First-principles data

Calculations on Cs2NaSbCl6 double perovskite in Fm-3m with optB88-vdW yield a computed energy gap of 2.99 eV.

Calculations on Hf2Ni2Sn in P4/mbm (+2.25% uniaxial strain along [100]) with PET-MAD-S 1.6 (machine-learned potential) yield a mean atomic volume of 16.8 A^3/atom.